Calculated properties

Formula & Symmetry & Functional & Result & expt. \\
\hline
B2 MgY & Pm-3m & BLYP & elastic constant C44 39.31 GPa; Hill-averaged Poisson ratio 0.282; polycrystalline P-wave velocity 4.600 km/s; aggregate shear-wave velocity V_S 2.534 km/s; Debye temperature from elastic wave velocities 276.9 K & C44 39 GPa \\
W2Fe3P & P63/mmc & PET-OMat-S (machine-learned potential) & elastic constant C44 104.2 GPa; Hill-averaged Poisson ratio 0.308; polycrystalline P-wave velocity 5.447 km/s; aggregate shear-wave velocity V_S 2.867 km/s; Debye temperature from elastic wave velocities 416.7 K & - \\
Ba2Fe2OSe2H2 & I4/mmm & CHGNet 0.3.0 (machine-learned potential) & elastic constant C44 19.47 GPa; Hill-averaged Poisson ratio 0.340; polycrystalline P-wave velocity 3.715 km/s; aggregate shear-wave velocity V_S 1.831 km/s; Debye temperature from elastic wave velocities 227.9 K & - \\
TiNb5Ir2 & P-4m2 & SevenNet-l3i5 (machine-learned potential) & elastic constant C44 37.61 GPa; Hill-averaged Poisson ratio 0.417; polycrystalline P-wave velocity 4.970 km/s; aggregate shear-wave velocity V_S 1.872 km/s; Debye temperature from elastic wave velocities 245.1 K & - \\
WMo2Ni & P4/mmm & EAM (force field) & elastic constant C44 71.00 GPa; Hill-averaged Poisson ratio 0.384; polycrystalline P-wave velocity 3.741 km/s; aggregate shear-wave velocity V_S 1.621 km/s; Debye temperature from elastic wave velocities 218.3 K & - \\
Sn4SSe2Te & P4/mmm & DFT-PBEsol & elastic constant C44 15.22 GPa; Hill-averaged Poisson ratio 0.272; polycrystalline P-wave velocity 3.901 km/s; aggregate shear-wave velocity V_S 2.182 km/s; Debye temperature from elastic wave velocities 241.1 K & - \\
Fe3Co4Ni5 & P4/mmm & MACE-MPA-0 (machine-learned potential) & elastic constant C44 119.3 GPa; Hill-averaged Poisson ratio 0.305; polycrystalline P-wave velocity 5.861 km/s; aggregate shear-wave velocity V_S 3.104 km/s; Debye temperature from elastic wave velocities 461.2 K & - \\
IrPb2 & Fm-3m & vdW-DF2 & elastic constant C44 9.76 GPa; Hill-averaged Poisson ratio 0.390; polycrystalline P-wave velocity 2.665 km/s; aggregate shear-wave velocity V_S 1.134 km/s; Debye temperature from elastic wave velocities 125.3 K & - \\
PdAgZnGa & F-43m & DFT (r2SCAN) & elastic constant C44 60.78 GPa; Hill-averaged Poisson ratio 0.399 & - \\
BaSrCa2As2O & I4mm & MACE-MPA-0+D3(BJ) (machine-learned potential) & elastic constant C44 26.16 GPa; Hill-averaged Poisson ratio 0.232; polycrystalline P-wave velocity 4.647 km/s; aggregate shear-wave velocity V_S 2.746 km/s; Debye temperature from elastic wave velocities 308.8 K & - \\
Pb4HgS5 & I4/mmm & PET-MAD-S 1.6 (machine-learned potential) & elastic constant C44 7.30 GPa; Hill-averaged Poisson ratio 0.291 & - \\
BaScGeF & P4/nmm & PET-MAD-S 1.6 (machine-learned potential) & elastic constant C44 19.70 GPa; Hill-averaged Poisson ratio 0.288; polycrystalline P-wave velocity 4.165 km/s; aggregate shear-wave velocity V_S 2.274 km/s; Debye temperature from elastic wave velocities 256.1 K & - \\